When the gas-phase electron-impact dissociative ionization BOF + e⁻ → F⁺ + BO + 2e⁻ is calculated with ωB97M-V//ωB97X-D3(BJ) (remark: not checked against measurements), the thermodynamic energy threshold E_thr at 0 K is 24.41 eV. When V_OH defect (one H inside an O vacancy) in a-In-Ga-Zn-O with In:Ga:Zn = 4:2:3 (mean over 3 sites with 3 In around the site, Fermi level at the conduction band minimum, against ½O2 and ½H2) is calculated with HSE06 hybrid DFT (remark: a learned potential made the glass; not checked against measurements; some of its traps are shallow in r2SCAN, and may ionise in a larger cell), the energy of formation for charge state -1 is 4.19 eV. We ran ωB97M-V//ωB97X-D3(BJ) on the gas-phase dissociative ionization e⁻ + SiF3(acac) → SiF3 + acac⁺ (rearranged) + 2 e⁻ (acac: acetylacetonato) (remark: not checked against measurements) and found that its thermodynamic energy threshold E_thr at 0 K is 13.12 eV. We ran r2SCAN ΔSCF on a Pb_Si center in β-silicon nitride (charge 0, atom: N with 2 Si at 1.69 Å and 1 Pb at 2.06 Å, 2.1 Å from the defect) (remark: such values missed their lab check) and found that its nitrogen 1s core-electron binding energy minus its value at the same site in the defect-free lattice is -0.61 eV, its N 1s core-level shift with respect to the site-averaged pristine bulk value is -0.51 eV, its N 1s initial-state CLS vs. the equivalent site in defect-free bulk is -0.24 eV and its core-hole screening component of the nitrogen 1s XPS chemical shift vs. the same crystallographic site in the defect-free crystal is -0.37 eV. When an N atom (bonded to 2 H and C, and to Zn of the surface; donating 2 H bonds to O) of intact adsorbed aniline on hydroxylated wz-ZnO(0001) (5.6 μ-OH nm⁻²) (adsorption density 0.92 nm⁻²) is calculated with PBEsol ΔSCF on r2SCAN+rVV10 geometries (remark: not checked against measurements; the slab has an unscreened polarization field; a bond of the surface opens), the N 1s core-level shift with respect to N bound to 2 H and C in gaseous aniline is -2.22 eV. When a vacuum-separated HfO₂ (001) slab containing 6 cation layers and constructed from the monoclinic structure (space group P21/c) (2 H₂O(ads) per side per cell, cell area 26 Å²) is calculated with r2SCAN+rVV10 (remark: not checked against measurements), the effective coordination number in cation layer 1 from the surface, averaged over both faces is 6.7, the effective coordination number in cation layer 2 from the surface, averaged over both faces is 6.7 and the effective coordination number in cation layer 3 from the surface, averaged over both faces is 6.7. We ran HSE06 on r2SCAN geometries on the recoil ejection of OH from the surface of hydroxylated α-Al2O3(0001), with 15.3 bridging OH per nm² (OH recoiling as a unit along the outward normal, bound to the surface by 2 O–Al bonds, its O initially 0.86 Å below the uppermost atom, 1.37 nm² supercell at 0 K) (remark: not checked against measurements) and found that its single-point removal energy of neutral OH with no geometry optimization is 6.54 eV. We ran r2SCAN+rVV10 on calcium-doped Hf₀.₅Zr₀.₅O₂ in the polar Pca2_1 phase, Ca on 3.12% of cation sites with compensating V_O on 1.56% of O sites (film constrained in plane to the (001) net of the polar phase, biaxially strained by -2%, own lowest-energy orientation, alloy modeled by one Zr₁₆Hf₁₅CaO₆₃ SQS) (remark: not checked against measurements) and found that its ΔE relative to the polar Pca2_1 film is -25.0 meV per formula unit. When Al(CH₃) overlayer on Ir(211) (surface cell area 1.09 nm²) is calculated with r2SCAN+rVV10//rev-vdW-DF2 (remark: not checked against measurements), the average formation energy per adsorbate with respect to solid Al, CH₄ gas and H₂ gas, 0.9 adsorbates/nm² is -2.53 eV, the average formation energy per adsorbate with respect to solid Al, CH₄ gas and H₂ gas, 2.7 adsorbates/nm² is -2.55 eV, the average formation energy per adsorbate with respect to solid Al, CH₄ gas and H₂ gas, 3.7 adsorbates/nm² is -2.47 eV, the average formation energy per adsorbate with respect to solid Al, CH₄ gas and H₂ gas, 5.5 adsorbates/nm² is -2.17 eV, the average formation energy per adsorbate with respect to solid Al, CH₄ gas and H₂ gas, 6.4 adsorbates/nm² is -2.09 eV and the average formation energy per adsorbate with respect to solid Al, CH₄ gas and H₂ gas, 8.2 adsorbates/nm² is -1.93 eV. When the reaction Hf(NMe2)4 → Hf(NMe2)3* + NMe2* (Hf(NMe2)4 = tetrakis(dimethylamido)hafnium) at a full inhibitor layer of acetic acid (bound by AcOH + OH* → C2H3O2* + H2O; 5.6 per nm²) on Cu2O(100) with 5.6 bridging OH per nm² (a model of copper's native oxide) (1.43 nm² cell, gas at 10 Pa) is calculated with transition-state theory on HSE06-D3(BJ)//r2SCAN+rVV10 (remark: not checked against measurements; a surface atom is drawn up, over an unknown barrier; from a constrained structure, not a true saddle; its electronic state is in doubt; with estimated vibrations), the log10 of the first-order rate constant for reaction of the adsorbed species, in s⁻¹, at 250 °C is -15.2. When a Se vacancy with added H near the interface of amorphous HfO2 on monolayer WSe2 (z = 1.6 Å into the WSe₂ monolayer, with z = 0 at interface 1) is calculated with HISS (remark: one site in one model; not checked against measurements), the energy gain on capture of a free H atom (positive if bound) without change of the charge state 0 is 2.68 eV, the energy gain on capture of a free H atom (positive if bound) without change of the charge state -1 is 2.55 eV, the energy gain on capture of a free H atom (positive if bound) without change of the charge state -2 is 2.63 eV, the binding energy (positive if bound) relative to a free H atom (Fermi level at mid-gap of monolayer WSe2) is 2.68 eV and the binding energy (positive if bound) relative to a free H atom (Fermi level at the CBM of monolayer WSe2) is 2.63 eV. We ran ωB97M-V//ωB97X-D3(BJ) on gaseous IrBr(CO) (name: bromo(carbonyl)iridium) (remark: the singlet is spin-contaminated, so the true gap is probably about twice this) and found that its triplet-to-singlet electronic energy change is 0.24 eV. When the gas-phase reaction Y(NHMe)3 → YH(NHMe)2 + HN=CH2 is calculated with ωB97M-V//PBE0-D3(BJ) (remark: not checked against measurements; the saddle lies below the separated products), the Δ‡H at 298 K (one step) is 113.8 kJ mol⁻¹, the Gibbs activation energy of the one-step reaction at 298 K and 1 bar is 115 kJ mol⁻¹, the Gibbs activation energy of the one-step reaction at 500 K and 1 bar is 116 kJ mol⁻¹ and the Gibbs activation energy of the one-step reaction at 700 K and 1 bar is 116 kJ mol⁻¹. When a C atom (in C5HF6O2; bonded to H and 2 C) of reacted hexafluoroacetylacetone (enol) (split into C5HF6O2 (on Zr) and H (on O)) on hydroxylated monoclinic ZrO2(-111), with 4.5 bridging OH per nm² (coverage 0.75 per nm²) is calculated with r2SCAN ΔSCF on r2SCAN+rVV10 geometries (remark: not checked against measurements; other products may be lower), the shift in carbon 1s binding energy from that of carbon bonded to hydrogen and 2 carbon atoms in hexafluoroacetylacetone vapour is -1.69 eV, the initial-state part of the C 1s shift (relative to C bonded to H and 2 C in gaseous Hhfac) is -0.32 eV and the final-state (screening) part of the C 1s shift (relative to C bonded to H and 2 C in gaseous Hhfac) is -1.37 eV. We ran r2SCAN ΔSCF on HSE06 geometries on an O atom (bonded to 2 Si at 1.59 to 1.79 Å with an angle of 134°; 2.3 Å from the defect's centre; 4.1 Å into the amorphous SiO2 from the interface) at interstitial H (charge -1; 5.2 Å into the amorphous SiO2 from the interface) in a stack of monoclinic HfO₂(001) slab supported on non-crystalline SiO₂ (remark: atoms' shifts narrowly missed their lab check; one small model of the interface; includes this model's interface dipole) and found that its O 1s BE shift vs. the mean BE inside defect-free m-HfO₂ is -0.62 eV. When the gas-phase reaction AlH3(AsH3) → AlH3 + AsH3 is calculated with ωB97M-V//PBE0-D3(BJ) (remark: this method missed its lab check), the reaction enthalpy for bond cleavage at 298 K is 43.1 kJ mol⁻¹, the G(products) − G(reactants) at 298 K and 1 bar is 7 kJ mol⁻¹, the G(products) − G(reactants) at 500 K and 1 bar is -17 kJ mol⁻¹ and the G(products) − G(reactants) at 700 K and 1 bar is -40 kJ mol⁻¹.